{"compound": "interstitial Pd in amorphous Si3N4", "system": "charge state q = -1, lowest-energy site per supercell, averaged over supercells", "method": "DFT-r2SCAN", "remark": "this method missed its lab check; a learned potential made the glass; the guest binds to a flaw of the glass in some cells; charge or spin leaves the guest in some cells", "shortest Pd–X distance (X = any atom) [Å]": 2.15}